Calculated properties

| compound | system | method | remark | result |
|---|---|---|---|---|
| the gas-phase dissociative electron attachment e⁻ + YHCl2 → YHCl + Cl⁻ | - | r2SCAN-D4//ωB97X-D3(BJ) | not checked against measurements | thermochemical reaction threshold ΔE(0 K) 1.78 eV |
| isolated slab with 8 metal-atom layers built from bulk P42/nmc HfO₂ in the (100) orientation | Miller indices referred to a 3.6 × 3.6 × 5.2 Å cell, 1 H₂O adsorbed per 37 Å² surface cell on each side | PBEsol on r2SCAN+rVV10 geometries | not checked against measurements; it may have no barrier to the lower form; only metastable | ΔE vs. bulk m-phase (P21/c) and free H₂O at 0 K 324.7 meV per cation |
| smooth, clean C40-VSi₂(101̄0) surface, Si-terminated | cut with its top layer 0.64 Å above the next (Si) layer, termination variant 1, primitive surface cell | LAK + Boltzmann transport | the same calculation in r2SCAN missed its lab check on pure metals | degree of diffuse electron scattering, 1 - p (0 when purely specular) 0.326; Δρ·d per surface, thick-film limit, averaged over current directions 9.56 μΩ cm nm; (ρ − ρ_bulk)·d per surface of a thick film, current parallel to [12̄10] 10.90 μΩ cm nm; (ρ − ρ_bulk)·d per surface of a thick film, current parallel to [0001] 8.22 μΩ cm nm; pre-relaxation diffuseness 1 - p of electron scattering (0 if perfectly specular) 0.299; Δρ·d per surface, thick-film limit, p = 0 29.31 μΩ cm nm |
| monoclinic ZrO₂ | Cl incorporated on the O sublattice next to the O vacancy (Cl_O–V_O), charge -2, spin 1/2, on the O site with 4 Zr at a mean 2.21 Å and the O site with 3 Zr at a mean 2.09 Å, about C1 symmetry, nucleus: Zr with 6 O at 2.06 to 2.26 Å, 3.47 Å from the atom with the most spin | HSE06 hybrid DFT | hardly checked against measurements for such a metal; the orbital term is left out, and may be large; the isotropic part lacks core polarization | ⁹¹Zr anisotropic hyperfine coupling constant b (A∥ = a + 2b) -4.52 MHz |